DFT results

With DFT (r2SCAN), we obtain for Bi2La2PSbY2 (P2/m) a ΔH_f of -1.38 eV per atom.
Calculations on RbLi2AsBr6 (R-3) with PET-OMat-S (machine-learned potential) yield a ΔH_f of -1.29 eV per atom.
With vdW-DF3-opt1, we obtain for MgCd2Zn3Te6 (magnesium cadmium zinc telluride) (Pmm2) (remark: doubtful: it includes the strain energy of another functional's geometry) a ΔH_f of -0.45 eV per atom.
Calculations on the Ba-Pd-Sn compound BaPd2Sn2 (C2/m) with optB88-vdW (remark: doubtful: it includes the strain energy of another functional's geometry) yield a ΔH_f of -0.58 eV per atom.
Calculations on LiK2AgO2 (lithium potassium silver oxide) (I4/mmm) with hybrid DFT (HSE06) yield a ΔH_f of -1.06 eV per atom.
With DFT-LDA, we obtain for As2SiSr (I-42d) (remark: doubtful: it includes the strain energy of another functional's geometry) a ΔH_f of -0.62 eV per atom.
Calculations on Cd4HgSeTe4 (R3m) with DFT-LDA (remark: doubtful: it includes the strain energy of another functional's geometry) yield a ΔH_f of -0.31 eV per atom.
Calculations on Zr3C2 (zirconium carbide) (P-3m1) with DFT (r2SCAN) yield a ΔH_f of -0.90 eV per atom.
With hybrid DFT (HSE06), we obtain for the Ag-Sn compound Ag5Sn (R32) (remark: doubtful: it includes the strain energy of another functional's geometry) a ΔH_f of -0.02 eV per atom.
With DFT (r2SCAN), we obtain for Rb2CdZnF6 (rubidium cadmium zinc fluoride) (Fm-3m) a ΔH_f of -2.77 eV per atom.
With DFT (PBEsol), we obtain for RbCsIn2Se4 (rubidium cesium indium selenide) (P-6m2) a ΔH_f of -0.83 eV per atom.
Calculations on Cd3Sn3S4Se2 (P3m1) with DFT (PBEsol) yield a ΔH_f of -0.49 eV per atom.
With hybrid DFT (HSE06), we obtain for Sr2Y3ScO8 (strontium yttrium scandium oxide) (Pmn2_1) a ΔH_f of -3.46 eV per atom.
Calculations on Ba2GeO6Zr (P4/mmm) with DFT (PBEsol) yield a ΔH_f of -2.86 eV per atom.
With DFT-LDA, we obtain for the Ni-In-Sn compound Ni3InSn2 (P6/mmm) (remark: doubtful: it includes the strain energy of another functional's geometry) a ΔH_f of -0.31 eV per atom.
With DFT-LDA, we obtain for C2SiTi (P-4m2) (remark: doubtful: it includes the strain energy of another functional's geometry) a ΔH_f of 0.00 eV per atom.